- isolated Na adatom on Rh(110): transition-state theory on r²SCAN+rVV10 with PBEsol's prefactor (remark: this method missed its lab check on barriers; the slab's magnetism may be an artefact) single-path hopping rate in the most favorable direction at 25 °C 5.9e+10 s⁻¹
- isolated Au adatom on Ru(0001) under 1.5% biaxial compressive strain: transition-state theory on RPBE with r²SCAN+rVV10's prefactor (remark: not checked against measurements; only a scale, as the barrier is under 3 kT) single-path hopping rate in the most favorable direction at 100 °C 7.4e+10 s⁻¹, single-path hopping rate in the most favorable direction at 250 °C 1.6e+11 s⁻¹, single-path hopping rate in the most favorable direction at 400 °C 2.4e+11 s⁻¹
- isolated Pt adatom on monolayer WSe<sub>2</sub> under 3% biaxial tensile strain: transition-state theory on r²SCAN+rVV10 (remark: this method missed its lab check on barriers) single-path hopping rate in the most favorable direction at 25 °C 0.29 s⁻¹, single-path hopping rate in the most favorable direction at 100 °C 130 s⁻¹, single-path hopping rate in the most favorable direction at 250 °C 130000 s⁻¹, single-path hopping rate in the most favorable direction at 400 °C 6.4e+06 s⁻¹
- a single Pd adatom on bare α-quartz SiO2(0001), closed by siloxane bridges: transition-state theory on r²SCAN+rVV10 (remark: this method missed its lab check on barriers; only a scale, as the barrier is under 3 kT) single-path hopping rate in the most favorable direction at 25 °C 2.8e+11 s⁻¹, single-path hopping rate in the most favorable direction at 100 °C 3.7e+11 s⁻¹, single-path hopping rate in the most favorable direction at 250 °C 5e+11 s⁻¹, single-path hopping rate in the most favorable direction at 400 °C 6e+11 s⁻¹
- Y on C(111) diamond fully capped with H (one per top C atom), single-adatom limit: transition-state theory on r²SCAN+rVV10 (remark: this method missed its lab check on barriers; the prefactor is assumed, and may be tenfold off; only a scale, as the barrier is under 3 kT) single-path hopping rate in the most favorable direction at 25 °C 5.7e+12 s⁻¹, single-path hopping rate in the most favorable direction at 100 °C 7.3e+12 s⁻¹, single-path hopping rate in the most favorable direction at 250 °C 1e+13 s⁻¹, single-path hopping rate in the most favorable direction at 400 °C 1.4e+13 s⁻¹
- a single W adatom on Ti(0001) under 3% of biaxial tension: transition-state theory on RPBE (remark: not checked against measurements; functionals disagree on its spin; the prefactor is assumed, and may be tenfold off) single-path hopping rate in the most favorable direction at 25 °C 2.5e+10 s⁻¹, single-path hopping rate in the most favorable direction at 100 °C 9.4e+10 s⁻¹, single-path hopping rate in the most favorable direction at 250 °C 4.7e+11 s⁻¹
- isolated Sb adatom on Pd(111): transition-state theory on PBEsol (remark: the same calculation in r2SCAN+rVV10 missed its lab check on barriers) single-path hopping rate in the most favorable direction at 25 °C 9.6e+09 s⁻¹, single-path hopping rate in the most favorable direction at 100 °C 2.9e+10 s⁻¹, single-path hopping rate in the most favorable direction at 250 °C 1e+11 s⁻¹
- isolated Au adatom on Ta(110) under 3% biaxial compressive strain: transition-state theory on r²SCAN+rVV10 (remark: not checked against measurements) single-path hopping rate in the most favorable direction at 25 °C 68000 s⁻¹, single-path hopping rate in the most favorable direction at 100 °C 1.8e+06 s⁻¹, single-path hopping rate in the most favorable direction at 250 °C 7.8e+07 s⁻¹, single-path hopping rate in the most favorable direction at 400 °C 6.3e+08 s⁻¹
- single H adatom on one-layer MoTe<sub>2</sub>: transition-state theory on PBEsol with r²SCAN+rVV10's prefactor (remark: the same calculation in r2SCAN+rVV10 missed its lab check on barriers; the program warned about an electronic state) single-path hopping rate in the most favorable direction at 25 °C 5e-07 s⁻¹, single-path hopping rate in the most favorable direction at 100 °C 0.0041 s⁻¹, single-path hopping rate in the most favorable direction at 250 °C 120 s⁻¹, single-path hopping rate in the most favorable direction at 400 °C 35000 s⁻¹
- isolated Bi atom adsorbed on a bare, distorted cubic TaN(100) slab: transition-state theory on rev-vdW-DF2 (remark: the same calculation in r2SCAN+rVV10 missed its lab check on barriers; a soft, vacancy-free slab, unlike the real crystal) single-path hopping rate in the most favorable direction at 25 °C 380000 s⁻¹, single-path hopping rate in the most favorable direction at 100 °C 7.3e+06 s⁻¹, single-path hopping rate in the most favorable direction at 250 °C 2.1e+08 s⁻¹, single-path hopping rate in the most favorable direction at 400 °C 1.4e+09 s⁻¹
- a single Pd adatom on monolayer 1T-SnS2: transition-state theory on rev-vdW-DF2 with r²SCAN+rVV10's prefactor (remark: the same calculation in r2SCAN+rVV10 missed its lab check on barriers) single-path hopping rate in the most favorable direction at 25 °C 0.0035 s⁻¹, single-path hopping rate in the most favorable direction at 100 °C 4.3 s⁻¹, single-path hopping rate in the most favorable direction at 250 °C 14000 s⁻¹, single-path hopping rate in the most favorable direction at 400 °C 1.3e+06 s⁻¹
- isolated Ni adatom on Cu(111) under 3% biaxial compressive strain: transition-state theory on RPBE with r²SCAN+rVV10's prefactor (remark: not checked against measurements; functionals disagree on its spin; only a scale, as the barrier is under 3 kT) single-path hopping rate in the most favorable direction at 25 °C 7.7e+11 s⁻¹, single-path hopping rate in the most favorable direction at 100 °C 9.4e+11 s⁻¹, single-path hopping rate in the most favorable direction at 250 °C 1.2e+12 s⁻¹, single-path hopping rate in the most favorable direction at 400 °C 1.3e+12 s⁻¹
- isolated In adatom on Hf(0001): transition-state theory on PBEsol (remark: the same calculation in r2SCAN+rVV10 missed its lab check on barriers) single-path hopping rate in the most favorable direction at 25 °C 8.5e+09 s⁻¹, single-path hopping rate in the most favorable direction at 100 °C 2.5e+10 s⁻¹, single-path hopping rate in the most favorable direction at 250 °C 8.8e+10 s⁻¹
- isolated Co adatom on Fe(100): transition-state theory on r²SCAN+rVV10 with RPBE's prefactor (remark: this method missed its lab check on barriers) single-path hopping rate in the most favorable direction at 25 °C 7.7e-07 s⁻¹, single-path hopping rate in the most favorable direction at 100 °C 0.0045 s⁻¹, single-path hopping rate in the most favorable direction at 250 °C 89 s⁻¹, single-path hopping rate in the most favorable direction at 400 °C 21000 s⁻¹
- isolated Pt adatom on Mo(110) under 3% biaxial tensile strain: transition-state theory on PBEsol with r²SCAN+rVV10's prefactor (remark: not checked against measurements) single-path hopping rate in the most favorable direction at 25 °C 230 s⁻¹, single-path hopping rate in the most favorable direction at 100 °C 19000 s⁻¹, single-path hopping rate in the most favorable direction at 250 °C 3.1e+06 s⁻¹, single-path hopping rate in the most favorable direction at 400 °C 5.1e+07 s⁻¹
- isolated In adatom on Au(100): transition-state theory on r²SCAN+rVV10 (remark: this method missed its lab check on barriers) single-path hopping rate in the most favorable direction at 25 °C 170000 s⁻¹, single-path hopping rate in the most favorable direction at 100 °C 4.7e+06 s⁻¹, single-path hopping rate in the most favorable direction at 250 °C 2.1e+08 s⁻¹, single-path hopping rate in the most favorable direction at 400 °C 1.7e+09 s⁻¹
- isolated Au adatom on Al(111) under 1.5% biaxial tensile strain: transition-state theory on r²SCAN+rVV10 (remark: not checked against measurements) single-path hopping rate in the most favorable direction at 25 °C 9.4e+09 s⁻¹, single-path hopping rate in the most favorable direction at 100 °C 2.6e+10 s⁻¹
- a single Ti adatom on bare RuAl(110): transition-state theory on RPBE with rev-vdW-DF2's prefactor (remark: the same calculation in r2SCAN+rVV10 missed its lab check on barriers) single-path hopping rate in the most favorable direction at 25 °C 1.4e-06 s⁻¹, single-path hopping rate in the most favorable direction at 100 °C 0.010 s⁻¹, single-path hopping rate in the most favorable direction at 250 °C 250 s⁻¹, single-path hopping rate in the most favorable direction at 400 °C 68000 s⁻¹
- single Au adatom on TiN(111) with 1 ML of F occupying the sites of the next N layer: transition-state theory on RPBE with r²SCAN+rVV10's prefactor (remark: the same calculation in r2SCAN+rVV10 missed its lab check on barriers; the search for paths was incomplete; the adatom is metastable, as it's lower once it enters or rearranges the surface; an idealized termination; only a scale, as the barrier is under 3 kT) single-path hopping rate in the most favorable direction at 25 °C 1.2e+12 s⁻¹, single-path hopping rate in the most favorable direction at 100 °C 1.2e+12 s⁻¹, single-path hopping rate in the most favorable direction at 250 °C 1.2e+12 s⁻¹, single-path hopping rate in the most favorable direction at 400 °C 1.2e+12 s⁻¹
- individual indium atom on otherwise adsorbate-free W<sub>2</sub>N(001) with a tetragonal β-Mo<sub>2</sub>N-type lattice: transition-state theory on RPBE with rev-vdW-DF2's prefactor (remark: the same calculation in r2SCAN+rVV10 missed its lab check on barriers; the surface is metastable, as it has a lower form) single-path hopping rate in the most favorable direction at 25 °C 850 s⁻¹, single-path hopping rate in the most favorable direction at 100 °C 73000 s⁻¹, single-path hopping rate in the most favorable direction at 250 °C 1.2e+07 s⁻¹, single-path hopping rate in the most favorable direction at 400 °C 2e+08 s⁻¹
- isolated Au adatom on W(110) under 3% biaxial compressive strain: transition-state theory on r²SCAN+rVV10 (remark: not checked against measurements) single-path hopping rate in the most favorable direction at 25 °C 1.8e+07 s⁻¹, single-path hopping rate in the most favorable direction at 100 °C 1.4e+08 s⁻¹, single-path hopping rate in the most favorable direction at 250 °C 1.5e+09 s⁻¹, single-path hopping rate in the most favorable direction at 400 °C 5.3e+09 s⁻¹
- isolated Os adatom on Ag(111): transition-state theory on RPBE with r²SCAN+rVV10's prefactor (remark: the same calculation in r2SCAN+rVV10 missed its lab check on barriers; only a scale, as the barrier is under 3 kT) single-path hopping rate in the most favorable direction at 25 °C 3.9e+11 s⁻¹, single-path hopping rate in the most favorable direction at 100 °C 5e+11 s⁻¹, single-path hopping rate in the most favorable direction at 250 °C 6.7e+11 s⁻¹, single-path hopping rate in the most favorable direction at 400 °C 7.9e+11 s⁻¹
- single V adatom on one-layer WS<sub>2</sub>: transition-state theory on PBEsol with r²SCAN+rVV10's prefactor (remark: the same calculation in r2SCAN+rVV10 missed its lab check on barriers; a closer site of lower spin may have been missed) single-path hopping rate in the most favorable direction at 25 °C 0.68 s⁻¹, single-path hopping rate in the most favorable direction at 100 °C 300 s⁻¹, single-path hopping rate in the most favorable direction at 250 °C 320000 s⁻¹, single-path hopping rate in the most favorable direction at 400 °C 1.5e+07 s⁻¹
- lone In adatom on bare wurtzite ZnO(10-10): transition-state theory on PBEsol with r²SCAN+rVV10's prefactor (remark: the same calculation in r2SCAN+rVV10 missed its lab check on barriers) single-path hopping rate in the most favorable direction at 25 °C 3.7e+06 s⁻¹, single-path hopping rate in the most favorable direction at 100 °C 4.9e+07 s⁻¹, single-path hopping rate in the most favorable direction at 250 °C 9.5e+08 s⁻¹, single-path hopping rate in the most favorable direction at 400 °C 4.9e+09 s⁻¹